Simulation summary

When Fm-3m TiN(100) on P42/mnm SnO2(110) is calculated with r²SCAN+rVV10 (remark: this method failed a lab check: work of separation), the work of interfacial separation is 1.84 J/m².

We ran GGA-PBEsol on Hf2ZnN (P6_3/mmc) and found that its modulus of rigidity is 92 GPa and its E-modulus is 229 GPa.

When hexagonal YSi2(10-10) on top of cubic CdS(110) is calculated with r²SCAN+rVV10 (remark: this method failed a lab check: work of separation), the work of interfacial separation is 0.695 J/m².

When AlB2-type ThNi2(0001) on top of t-HfO2(101) is calculated with r²SCAN+rVV10, the minimum distance across the interface d_min is 1.91 angstrom and the interface dipole is 0.349 eV.

When hexagonal PdTe(10-10) on top of polar orthorhombic ZrO2(110) is calculated with r²SCAN+rVV10, the minimum distance across the interface d_min is 2.02 angstrom and the interface dipole is 1.03 eV.

We ran r²SCAN+rVV10 on face-centered cubic Au(110) on top of rhombohedral KSmS2(0001), coincidence cell 3 and found that its minimum distance across the interface d_min is 3.27 angstrom and its interface dipole is 2.77 eV.

When Im-3m V(110) on P63/mmc PdTe(10-10) is calculated with r²SCAN+rVV10, the work of interfacial separation is 3.01 J/m², the minimum distance across the interface d_min is 2.63 angstrom and the contact potential difference (CPD) is 0.168 eV.

When rhombohedral CdCN2(11-20) on top of orthorhombic GeSe(100) is calculated with r²SCAN+rVV10, the work of interfacial separation is 0.438 J/m², the minimum distance across the interface d_min is 2.69 angstrom and the interface dipole is 0.0951 eV.

We ran HSE06 with r²SCAN's spin-orbit shift on a GaSe/PbI2 van der Waals heterostructure and found that its calculated band gap E_g of PbI2 is 2.54 eV and its calculated band gap E_g of GaSe is 2.98 eV.

We ran r²SCAN+rVV10 on face-centered cubic Th(111) on top of B2 ThTe(110), coincidence cell 2 and found that its work of interfacial separation is 1.87 J/m², its minimum distance across the interface d_min is 3.31 angstrom and its contact potential difference (CPD) is 1.01 eV.

We ran r²SCAN+rVV10 on cubic YZn(110) on top of zircon-type ThSiO4(110) and found that its minimum distance across the interface d_min is 2.17 angstrom and its interface dipole is 0.688 eV.

When the (510) surface of Fe3Co7 (C2/m) is calculated with r²SCAN, the workfunction is 4.85 eV.

We ran r²SCAN+rVV10 with HSE06 band edges on the cubic TiC(100)/cubic antiperovskite Ca3PN(100) interface, coincidence cell 2 (remark: this method failed a lab check: a barrier's change between two metals on one substrate) and found that its Schottky barrier to the conduction band is 1.44 eV and its Schottky barrier to the valence band is 0.181 eV.

When Mn5Si3-type Y5Si3(10-10) on top of 2H delafossite AgAlO2(10-10) is calculated with r²SCAN+rVV10 (remark: this method failed a lab check: work of separation), the work of interfacial separation is 3.10 J/m².

We ran r²SCAN on Li2AlF5 (Cmcm) and found that its E_f is -3.52 eV atom⁻¹.

When Bi2SeS2(100) (Pnma) is calculated with r²SCAN+D4, the ionization energy is 5.70 eV.

We ran r²SCAN+rVV10 on cubic LaCd(110) on top of orthorhombic ScAlN2(110) [wurtzite (10-10)] and found that its minimum distance across the interface d_min is 2.30 angstrom and its interface dipole is 0.884 eV.

We ran r²SCAN+rVV10 on cubic Ir(110) on top of orthorhombic KAuO2(001), coincidence cell 4 (remark: this method failed a lab check: work of separation) and found that its work of interfacial separation is 0.471 J/m².

When a GaS/Cu2WS4 van der Waals heterostructure is calculated with r²SCAN+rVV10 with HSE06 band edges, the CBO (GaS − Cu2WS4) is 0.319 eV.

We ran r²SCAN with HSE06 band edges on HfSi2 on SiGe(100) and found that its Schottky barrier to the conduction band is 0.730 eV and its Schottky barrier to the valence band is 0.304 eV.

When I4/mmm In(101) on P63/mmc AlTi4N3(0001), fit 2 is calculated with r²SCAN+rVV10, the work of interfacial separation is 2.89 J/m², the minimum distance across the interface d_min is 2.75 angstrom and the contact potential difference (CPD) is -0.956 eV.

We ran r²SCAN+rVV10 on Mg(0001) on Al-ended V2AlC(0001) (211 MAX structure) and found that its work of separation (WoS) is 1.84 J/m², its work of adhesion W_ad (at most 2γ_metal) is 1.33 J/m², its θ_c is 0 deg and its equilibrium interface separation d_eq is 2.47 angstrom.

When P63/m Si3N4(10-10) on P42/mnm GeO2(100), fit 2 is calculated with r²SCAN+rVV10 with HSE06 band edges, the VBO (Si3N4 − GeO2) is 3.28 eV and the CBO (Si3N4 − GeO2) is 5.32 eV.

We ran r²SCAN+rVV10 with HSE06 band edges on a cubic SiC2N4(100)/orthorhombic Ag3PS4(100) stack and found that its VBO (SiC2N4 − Ag3PS4) is -1.45 eV and its CBO (SiC2N4 − Ag3PS4) is 1.81 eV.

When K5Na3Ta3Nb5O24 (P1) is calculated with DD-r²SCANH with spin-orbit coupling, the E_g^dir − E_g (DD-r2SCANH) is 0.00 eV.

When a tetragonal TlAlF4(001)/rhombohedral Al2O3(11-23) stack is calculated with r²SCAN+rVV10 with HSE06 band edges, the VBO (TlAlF4 − Al2O3) is -1.42 eV and the CBO (TlAlF4 − Al2O3) is -4.35 eV.

When a-MgZrO3 on a 4H-SiC substrate is calculated with r²SCAN (remark: a learned potential made the glass), the dielectric layer mass density is 4.39 g/cm³ and the insulator's high-frequency relative permittivity ε_∞ is 3.79.

We ran HSE06 + spin-orbit coupling on the Ge0.125Si0.875/Ge0.28125Si0.71875 heterojunction (substrate: Si(001)) and found that its CBO (Ge0.28125Si0.71875 − Ge0.125Si0.875) is 0.0564 eV, its VBO (Ge0.125Si0.875 − Ge0.28125Si0.71875) is -0.163 eV, its calculated band gap E_g of Ge0.125Si0.875 is 1.02 eV and its calculated band gap E_g of Ge0.28125Si0.71875 is 0.915 eV.

When GaS monolayer contacted by Os(0001) is calculated with r²SCAN+rVV10, the unrelaxed W_sep is 0.958 J/m², the interfacial separation d_int is 2.36 angstrom, the work function Φ of the contact is 5.48 eV and the vacuum level shift on adding the 2D layer is -1.21 eV.

We ran r²SCAN+rVV10 with HSE06 band edges on the interface between Mo(110) and ZrSiO4(100) and found that its Schottky barrier to the conduction band is 1.91 eV.

We ran r²SCAN+rVV10 on tetragonal MgAs4(101) on top of cubic SrTiO3(100) and found that its work of interfacial separation is 0.948 J/m², its minimum distance across the interface d_min is 2.00 angstrom and its interface dipole is 0.631 eV.

When Zr2Si on Si(111) is calculated with r²SCAN with HSE06 band edges, the Schottky barrier to the conduction band is 0.421 eV and the Schottky barrier to the valence band is 0.697 eV.